DFT results

crystal; symmetry; theory; result
Ni6O7; P-1, triclinic; r2SCAN+U; net magnetization 0.00 μB per atom
BrCu3K2Se2; R-3m, rhombohedral; HSE06; calculated Eg 2.36 eV